First-principles data

Calculations on MgNb2Pt9 (P4/mmm) with r2SCAN meta-GGA yield a reflectivity (450 nm) of 62 %, a reflectivity (550 nm) of 58 %, a reflectivity (633 nm) of 58 % and a reflectivity (650 nm) of 59 %.
With r2SCAN meta-GGA, we obtain for Fe2CoZnN (P4/mmm) a mean atomic volume of 11 Å^3/atom.